First-principles data

compound, space group, case, functional, remark, result
dissociation of adsorbed CH₂C(CH)CH₂ into CH₂C(C)CH₂* and H* on Al-terminated Ni₂Al₃(101̄1), -, -, rev-vdW-DF2, -, "breaking C-H bond distance at the TS 1.79 angstrom; absolute value of the transition-state imaginary frequency, frozen slab 1188 cm-1; net QTAIM charge on the adsorbate in the transition state -2.92 e; ZPE correction to the forward barrier -0.17 eV"
Cu3Sn, Pmmn, "cleavage on the (100) plane, D0a structure, axes b < c < a, cut between atomic planes 1.35 Å apart, with Cu and Sn outermost on one side and Cu on the other", r2SCAN meta-GGA, not checked against measurements, "work of cleavage into two relaxed (1×1) surfaces 2.32 J/m^2; rigid decohesion energy (sum over both surfaces, no relaxation) 2.67 J/m^2; ideal cleavage strength (rigid separation) 15.5 GPa; separation δ at maximum traction 0.6 angstrom; unrelaxed work of separation per bond broken 0.28 eV"
hydroxylated (101) face of α-cristobalite SiO₂ with 4.9 OH nm⁻² present as single silanols, -, "band of the rock of CH3 bonded to Si (the 3rd highest in wavenumber of 3 such; one mode per cell) at the reacting site before the step O-SiMe3* + GaMe3 → O-GaMe2* + SiMe4 (earlier: SiMe3(NMe2) binds at O-H and loses NMe2 as HNMe2), A_cell = 1.6 nm²", rev-vdW-DF2, "not checked against measurements; less sure, as it couples to atoms that were held", absolute IR intensity A per cell (E-field perpendicular to the surface) 0.0 km/mol
AlNi, "Pm3̄m, No. 221", "C-O pair (both atoms off-center substitutionals on Ni sites), CsCl type structure, 108-site supercell, 5.20 Å apart, on lattice sites 4.96 Å apart, sharing no host neighbours, C beside 1 Ni and 4 Al, O beside 4 Al and 1 Ni", RPBE on rescaled r2SCAN geometries, not checked against measurements; the lone C has another site of nearly the same energy; may include binding to the vacancies beside the guests, "E_bind (> 0 attractive, < 0 repulsive) 0.071 eV"
non-crystalline Si₃N₄ with surface concentrations [NH₂] = 4.3 nm⁻² and [NH] = 4.3 nm⁻², -, "etch step (*N)SiF3 + HF(g) → *NH + SiF4(g) (HF breaking the last Si-N back bond; once the site has reacted with 2 HF), initial d(Si-F) = 1.57, 1.58, 1.59 Å and d(Si-N) = 1.68 Å at the reacting Si, 1.68 Å bond broken, cell area 1.16 nm²", transition-state theory on HSE06-D3(BJ)//r2SCAN+rVV10, "r2SCAN+rVV10 missed its lab check on barriers; a higher saddle may lie on the way; its edge-sharing tetrahedra may be unusually reactive; one patch of a glass that a learned potential made; one site of one small amorphous model; the reference surface relaxed to a lower form; the surface is metastable, as it has a lower form", "log10 reaction rate (s⁻¹ per free site, from gas, 1 Torr, 250 °C) -7.3; log10 reaction rate (s⁻¹ per free site, from gas, 1 Torr, 600 °C) -3.3; decadic logarithm of the barrier-crossing rate constant in s⁻¹ from the adsorbed state at 25 °C -17.2; decadic logarithm of the barrier-crossing rate constant in s⁻¹ from the adsorbed state at 250 °C -4.6; decadic logarithm of the barrier-crossing rate constant in s⁻¹ from the adsorbed state at 600 °C 2.2"
Cu, "Fm3̄m, No. 225", "ordered alloy with Mn substituting for 1 of 16 Cu atoms, Cu₁₅Mn (neutral, Im-3m), loaded in tension along [110] with the transverse and shear stresses relaxed", r2SCAN meta-GGA, -, strain energy at 8.1% tensile strain 20.3 meV/atom; strain energy at 8.8% tensile strain 22.4 meV/atom; strain energy at 10% tensile strain 26.0 meV/atom
intact Ga-O bond near the interface of amorphous SiO₂ on (2̄01) β-Ga₂O₃, -, "0.0 Å into the β-Ga2O3 from interface 1, total charge 0, reaction: Ga-O + HCl → Ga-Cl + H-O", HISS, one path at one site in one model; the bonds that change differ from those named; not checked against measurements, "activation energy of the forward reaction 1.48 eV; reverse reaction barrier 1.73 eV; reaction energy, ΔE -0.24 eV"
GaN, -, "iron–zinc complex (FeGa–ZnGa), total magnetic moment 4 μB for q = 0 and 5 μB for q = -1, metastable configuration at q = 0", HISS, such values missed their lab check, "vertical emission energy for radiative electron capture at charge state 0 2.57 eV; E_opt (vertical), electron photoionization to the conduction band from charge -1 3.76 eV; photon energy of vertical emission on hole capture at charge -1, if radiative 0.30 eV; optical ionization energy (vertical) for hole detrapping from charge 0 1.49 eV"
pristine β-Ga₂O₃(010), -, "Ge atom (in GeH3; bonded to 3 H, and to O of the surface) of reacted GeH4 (split into GeH3 (on O) and H (on Ga)), adsorbed at a surface density of 0.73 × 10¹⁴ per cm²", PBEsol ΔSCF on r2SCAN+rVV10 geometries, "its lab check passed, but had no case like this; the surface is metastable, as it has a lower form; a 3p hole stands in for the 3d one; other products may be lower", "Ge 3d5/2 BE (vs. E_vac of the adsorbate-free surface, one-point calibration to experiment) 36.88 eV"
polar orthorhombic (Pca21) HfO₂ with Lu on 6.25% of the cation sites and compensating vacancies on 1.56% of the O sites, -, "(111) growth plane, 0% biaxial strain, disorder represented by a single quasi-random Hf₃₀Lu₂O₆₃ supercell", r2SCAN+rVV10, not checked against measurements, a lattice parameter 5.234 angstrom; lattice constant b 5.029 angstrom; lattice constant c 5.074 angstrom
"first TS in the aqueous-phase, NH₃-promoted hydrolysis of the Si-N bond of SiCN modeled as the cluster Si(CH₃)(OH)₂-NHSiH₃", -, "3 further explicit waters, etchant at 1 mol/L, associative path; at this point: Si-O forms and H transfer", ωB97M-V/SMD//B3LYP-D4, -, Wiberg bond index of the Si–N bond to the leaving group 0.76; IAO net charge q(Si) of the central atom 1.72 e; leaving N atom charge (IAO) -1.18 e; WBI of the forming Si–O bond 0.35
α-Al₂O₃, "R3̄c, No. 167", "gallium–magnesium complex (GaAl–MgAl), charge +1, spin 1, about C1 symmetry, nucleus: Al with 6 O at 1.82 to 1.99 Å, 6.59 Å from the atom with the most spin", HSE06 hybrid DFT, the isotropic part lacks core polarization, smallest-magnitude principal value of the ²⁷Al hyperfine tensor -10.7 MHz; intermediate-magnitude principal component of A(²⁷Al) -11.8 MHz; aluminum-27 A-tensor principal value with the largest magnitude -12.2 MHz
H elimination from adsorbed cyclo[CH(SiH)CHCHCHCH] to cyclo[CH(Si)CHCHCHCH]* and H* on the NiSi(010) surface terminated by both Ni and Si (axes b < a < c), -, -, r2SCAN+rVV10//rev-vdW-DF2, not checked against measurements, reaction energy for separately adsorbed reactants and products -0.08 eV
reaction W(CO)6(g) + 2 (CH3)2NNH2(g) → W(s) + 3 CH3NCH2(g) + 3 CO2(g) + HCN(g), -, -, rev-vdW-DF2, "this method missed its lab check, putting depositions too far uphill", "E_elec(products) − E_elec(reactants) 0.15 eV; free energy of reaction, ΔGr, at 200 °C and a partial pressure of 1 bar for each gas -2.78 eV; free energy of reaction, ΔGr, at 300 °C and a partial pressure of 1 bar for each gas -3.33 eV; free energy of reaction, ΔGr, at 400 °C and a partial pressure of 1 bar for each gas -3.87 eV"
fluorine incorporated in place of oxygen in the amorphous InGaZnO₄ network, -, -, HSE06 hybrid DFT, a learned potential made the glass; not checked against measurements; a lower hop is often missed; one hop doesn't show how mobile it is; the sites that gave a value needn't be typical, "std. dev. over sites of the minimum single-hop F migration energy, charge state +1 0.50 eV"
baddeleyite-type HfO₂, -, "yttrium–copper complex (Y_Hf–Cuᵢ), charge +1, spin 1/2, about C1 symmetry, nucleus: O with 1 Cu at 1.92 Å and 3 Hf at 2.14 to 2.21 Å, 1.92 Å from the atom with the most spin", r2SCAN on HSE06 geometries, in a test radical the isotropic part was over 25% off the all-electron value, ¹⁷O isotropic hyperfine coupling constant -44.0 MHz; anisotropic part b of the ¹⁷O hyperfine interaction (A∥ = a_iso + 2b) -18.5 MHz